Simulation summary

Task: estimate the HSE06+D3 result for (SF3)(BF4) (Pnma).
Answer: calculated energy band gap 7.62 eV

Task: estimate the r²SCAN+U result for ScCrTeO6 (P-31c).
Answer: shear modulus 97 GPa and Young's modulus (Y) 246 GPa

Task: estimate the HSE06 result for La3Au3BiSb3 (C2).
Answer: net magnetic moment μ 0.00 Bohr magnetons per atom

Q: What does r²SCAN+U give for HfV2O7 (Pa-3)?
A: The density is 3.73 g/cc and the energy relative to the most stable decomposition products is -39 meV/atom.

Task: estimate the r2SCAN result for the (11-2) surface of Ca2AlSbO6 (P21/c).
Answer: surface energy per unit area 1.59 J m⁻²

Q: What does r²SCAN+U give for MgMo2O4 (Fd-3m)?
A: The density is 5.49 g/cc and the energy relative to the most stable decomposition products is -4 meV/atom.

Q: What does a calculation of effective masses (r²SCAN on HSE06's structure, without spin-orbit coupling) give for Li2GaGeO3N (Pmn21)?
A: The abs(E_c↑ − E_c↓) is 0.00 eV, the energy separation to the next conduction band at the CBM is 2.40 eV, the closest approach in energy of the top valence band to the next lower band around the VBM is 0.02 eV, the minimum eigenvalue of the hole effective-mass tensor is 1.08 m_e, the effective hole mass m_h* along the direction of largest mass is 21.17 m_e and the depth of the highest opposite-spin valence state below the valence band maximum is 0.00 eV.

Q: What does r2SCAN give for Ra2ThAu6 (P6/mmm)?
A: The Allen-Dynes logarithmic average frequency ω_ln calculated with the r2SCAN functional is 6.1 meV, the clean-limit London penetration depth (r2SCAN) is 61 nm, the ξ_0 (clean limit, r2SCAN) is 460 nm, the r2SCAN superconducting gap anisotropy on the Fermi surface is 68 % and the λ⟨ω²⟩ is 31 meV².

Q: What does PBEsol give for ZnIn22SnO32 (P-42m)?
A: The shear modulus is 36 GPa and the Young's modulus (Y) is 100 GPa.

Q: What does HSE06+D3 give for PbSnS2 (Pmc21)?
A: The formation enthalpy is -0.57 eV per atom.

Task: estimate the r2SCAN result for Li2La2Pr4Ga (I4/mmm) (remark: 4f moments left out; the magnetic order is undecided).
Answer: maximum atomic magnetic moment μ_max 0.27 μB, μ_0M_s 0.02 T and magnitude of the spin polarisation P at the Fermi energy 13 %

Q: What does r2SCAN give for CaGa2N2 (Pnnm)?
A: The B_0 is 123 GPa.